First-principles data

ScPd9Te2 (P4/mmm) was studied in r²SCAN, where its lightness (L*) equals 80, its redness (a*) equals 0.00, its b* coordinate in CIELAB colour space equals 2 and its C* (CIELAB color) equals 2. La2AgZn6 (Fm-3m) was studied in r²SCAN, where its lightness (L*) equals 86, its redness (a*) equals -1, its b* coordinate in CIELAB colour space equals 9 and its C* (CIELAB color) equals 9.